BiSbSeTe2, ultrathin sheet, uniaxial strain of +4.5% in the sheet plane, transverse to the shortest primitive vector, no Poisson relaxation / r2SCAN / ionization potential (IP) 5.42 eV
WMoS4, sheet / PBEsol / ionization potential (IP) 5.86 eV
Sb2SSeI2, ultrathin sheet, biaxially strained in plane by +3% / r2SCAN+D3(BJ) / ionization potential (IP) 6.34 eV
SnSe2 (tin diselenide), ultrathin sheet, biaxially strained in plane by +0.5% / PBEsol+D3(BJ) / ionization potential (IP) 6.14 eV
CdGeI6, ultrathin sheet / PBE+rVV10L / ionization potential (IP) 6.04 eV
W2MoS5Se, ultrathin sheet, uniaxial ε = +1% along the shortest lattice translation / PBEsol (remark: doubtful) / ionization potential (IP) 5.83 eV
BiSbTe3, ultrathin sheet, biaxially strained in plane by -1.5% / PBE+D3(BJ) / ionization potential (IP) 4.95 eV
ZrTiS6, ultrathin sheet, biaxially strained in plane by +3% / PBE (remark: doubtful) / ionization potential (IP) 5.80 eV
W2Se3S, ultrathin sheet / HSE06@PBE (remark: doubtful) / ionization potential (IP) 5.54 eV
MoTe2 (molybdenum ditelluride), ultrathin sheet / PBE / ionization potential (IP) 4.88 eV
CdPb5O6, ultrathin sheet, uniaxial ΔL/L0 = -0.5% along the in-plane direction orthogonal to a shortest lattice vector / revPBE / ionization potential (IP) 4.20 eV
In2TeSe, sheet, +2% uniaxial strain in its plane, at right angles to a shortest lattice vector, other dimensions held / LDA (remark: doubtful) / ionization potential (IP) 5.49 eV
Sn3S4Se2, ultrathin sheet / HSE06@PBE (remark: doubtful) / ionization potential (IP) 6.60 eV
WMoTe4, ultrathin sheet, uniaxial ΔL/L0 = +1.5% along the in-plane direction orthogonal to a shortest lattice vector / PBEsol / ionization potential (IP) 4.86 eV
SnSe (tin selenide), ultrathin sheet, using the GeSe cell parameters / HSE06@PBE / ionization potential (IP) 4.36 eV
Sb2S3 (antimony trisulfide), ultrathin sheet, uniaxial ε = +2.4% along the shortest lattice translation / PBEsol / ionization potential (IP) 5.83 eV